Ge3N4 (I-43d), (111) plane strained biaxially by -1.5%; PET-OMAD-S (machine-learned potential); strain energy Es 6.763 meV per atom; average in-plane stress (tensile positive) -6.506 GPa
chromium niobium nitride CrNbN2 (P4/mmm), spin-unpolarized; LDA; cell volume per atom 9.2 Å³ per atom
indium gallium nitride In5GaN6 (Cm); PET-OMAD-S (machine-learned potential); cell volume per atom 14.8 Å³ per atom
Al3Ta2N3O4 (I-4m2); r2SCAN; N(E) within ~0.4 eV of EF 0.085 states/eV per atom
tin platinum cobalt oxide SnPtCo2O4 (C2/m), (001) plane strained biaxially by +0.8%; PBEsol; N(E) within ~0.2 eV of EF 0.263 states/eV per atom; average in-plane stress (tensile positive) 2.882 GPa
InAl5N4As2 (Cm), uniaxial strain ∥ [001]: -1.2%; PBEsol; N(E) within ~0.4 eV of EF 0.047 states/eV per atom; strain energy Es 0.727 meV per atom; uniaxial stress (tension positive) -1.337 GPa
PbTa4C4Sn (P3m1); MACE-MPA-0 (machine-learned potential); Voigt–Reuss–Hill shear modulus 23.01 GPa; VRH-averaged elastic modulus E 64.88 GPa; C11 165.6 GPa; C12 133.3 GPa; C13 74.71 GPa; C33 186.4 GPa
B6N5As (Cm); PBE+D3; formation enthalpy -0.79 eV atom⁻¹
NaIO2Br2 (Cmcm); SevenNet-0 (machine-learned potential) (remark: doubtful: it relaxed to a cell whose proportions differ from the given one's by over 8%); Voigt–Reuss–Hill shear modulus 5.10 GPa; VRH-averaged elastic modulus E 13.45 GPa; Hill-averaged Poisson ratio 0.319; longitudinal sound velocity vl (polycrystalline) 2.362 km s⁻¹; polycrystalline shear wave velocity 1.219 km s⁻¹; Debye temperature from elastic constants 134.5 K
indium aluminum nitride In5AlN6 (P3m1); PBEsol; length of lattice vector a 3.464 Å; unit-cell edge length c 16.91 Å; ρ_calc 6.473 g/cm3; average nearest-neighbour interatomic distance 2.085 Å
hafnium vanadium oxide HfV3O8 (Pm); PET-OMat-S (machine-learned potential); lowest zone-center optical phonon frequency (negative if imaginary) 29.26 cm-1
Sc2Ge2Te5 (P-3m1), uniaxial strain ∥ [11-20]: -1.2%; HSEsol; calculated lowest direct bandgap 1.014 eV